Computed values

CoCuAl in #11 by GGA-PBEsol -> enthalpy of formation -0.14 eV atom⁻¹